DFT results

ferroelectric orthorhombic HfO$_2$, point defect La$_\text{Hf}$, spin state with total moment 3 μB for defect charge +2 and 2 μB for defect charge +1; HISS (remark: the same atoms are lower as another defect; the spin is unsure; the carrier changes its orbital on the way; from an extrapolated curve; such barriers missed their lab check, and real ones can be far lower); classical capture barrier from the configuration-coordinate curves (hole capture at charge +1): 0.06 eV
α-cristobalite SiO2(101) with 4.9 single silanols per nm², reaction O-SiI3* + H2O → O-SiI2(OH)* + HI (co-reactant's ligand exchange; following O-H* + SiI4 → O-SiI3* + HI; the grafted Si is bonded to one O of the surface), 1.63 nm² cell; transition-state theory on HSE06-D3(BJ)//r2SCAN+rVV10 with a ωB97M-V cluster correction (remark: r2SCAN+rVV10 missed its lab check on barriers); log10 of the rate of crossing the barrier in s⁻¹ (from the gas at 1 Torr, per free site, 100 °C): -1.8; log10 of the rate of crossing the barrier in s⁻¹ (from the gas at 1 Torr, per free site, 200 °C): -1.3; log10 of the rate of crossing the barrier in s⁻¹ (from the gas at 1 Torr, per free site, 300 °C): -1.0; log10 of the rate of crossing the barrier in s⁻¹ (from the gas at 1 Torr, per free site, 400 °C): -0.7; log10 of the rate constant of crossing the barrier in s⁻¹ (from the adsorbed state, 100 °C): 0.2; log10 of the rate constant of crossing the barrier in s⁻¹ (from the adsorbed state, 200 °C): 2.5